{"compound": "HfSiO4", "space_group": "I41/amd, tetragonal", "system": "Ta_Si defect", "method": "r2SCAN with HSE06 band edges", "remark": "such peaks were too low in GaN; this method missed its lab check on levels", "peak emission energy Eem for hole capture at charge 0 (if radiative) [eV]": 3.90}
{"compound": "ordered Sc0.125Al0.875N", "space_group": "Cm, monoclinic", "system": "Ce_Sc defect, alloy with an ordered atomic arrangement", "method": "r2SCAN with HSE06 band edges", "remark": "such peaks were too low in GaN; not checked against measurements", "peak emission energy Eem for hole capture at charge 0 (if radiative) [eV]": 2.67}